DFT results

formula, symmetry, system, theory, remark, static εr, measured
rhombohedral HfSiC2, No. 160, "+1.5% uniaxial strain along [1-100], other dimensions held", GGA-PBE, -, 16.7, -
vaterite calcium carbonate (Ama2 model), -, at 2.5 GPa, GGA-PBE, -, 8.2, "CaCO3 (calcite, R-3c) at ambient pressure: static permittivity = 8"
c-boron arsenide, -, +3.38% shear strain between [001] and [110], GGA-PBE, -, 10.0, -
monoclinic Sn4Se5S3, No. 8, "+4.5% uniaxial strain along [001], other dimensions held", PBE+D3(BJ), doubtful, 17.3, -
layered α-lithium aluminate, -, +1.2% biaxial strain in the (0001) plane, GGA-PBEsol, -, 12.0, -
tetragonal AlGaMgSe4, No. 82, -, GGA-PBEsol, -, 9.0, -
MgZnO2, P3m1, +0.5% biaxial strain in the (0001) plane, GGA-PBE, -, 8.0, -
4H-silicon carbide, -, -1.5% biaxial strain in the (0001) plane, GGA-PBE, -, 10.4, "unstrained SiC (4H, P63mc): static permittivity = 9.66 (300 K)"
Janus SnSSe, -, -1.2% biaxial strain in the (0001) plane, PBE+D3(BJ), -, 17.5, -
Cu2WS4, P-42m, +3% biaxial strain in the (001) plane, PBE+D3(BJ), -, 6.6, -
hexagonal InAlO3, No. 194, -, GGA-PBEsol, -, 10.3, -
monoclinic aluminum chloride (AlCl3), No. 12, at 2 GPa, PBE+D3(BJ), -, 5.8, -
trigonal ZrSiC2, No. 156, +2% uniaxial strain along [1-100], GGA-PBE, doubtful, 22.4, -
trigonal Al2GaAs3, No. 156, -, GGA-PBEsol, doubtful, 13.0, -
fluorite-type strontium chloride, -, -, GGA-PBEsol, -, 7.8, static permittivity = 9.19 (298 K)
tetragonal Al2InP3, No. 119, on the lattice of InAl2As3, LDA, -, 12.7, -
cubic Sc3GaN4, No. 215, -, GGA-PBEsol, -, 12.8, -
rhombohedral potassium hexafluoroarsenate (KAsF6), No. 148, -, GGA-PBEsol, -, 6.2, -
cubic barium selenide (BaSe), No. 225, on the lattice of BaS, LDA, -, 12.3, unstrained BaSe (Fm-3m): static permittivity = 10.7
orthorhombic ZnMgTe2, No. 26, -, GGA-PBE, -, 9.7, -
tetragonal Th2N2S, No. 139, -, GGA-PBEsol, -, 80.5, -
trigonal Mo2Se3Te, No. 156, -1.5% uniaxial strain along [0001], PBE+D3(BJ), doubtful, 16.9, -
marcasite-type osmium diantimonide, -, -, GGA-PBE, doubtful, 35.7, -
w-boron nitride, -, -3% uniaxial strain along [0001], PBEsol+D3(BJ), -, 6.6, "unstrained BN (phase not stated): static permittivity = 7.1 (298 K, from infrared measurement)"
tetragonal LiNaTe, No. 129, -, GGA-PBE, -, 11.2, -
In2AlP2As, Cm, -1% uniaxial strain along [010], GGA-PBEsol, doubtful, 13.8, -
rhombohedral YNaAsBr, No. 160, -2% biaxial strain in the (0001) plane, LDA, -, 13.9, -
trigonal GaYN2, No. 156, +2.4% biaxial strain in the (0001) plane, GGA-PBEsol, doubtful, 15.9, -
trigonal PdNa2C2, No. 164, -1% biaxial strain in the (0001) plane, GGA-PBEsol, doubtful, 12.2, -
trigonal Ga2YN3, No. 156, -, GGA-PBE, -, 13.6, -
O1-nickel dioxide, No. 164, -, PBE+D3(BJ), doubtful, 15.6, -
trigonal YLuO3, No. 156, -, GGA-PBEsol, -, 19.0, -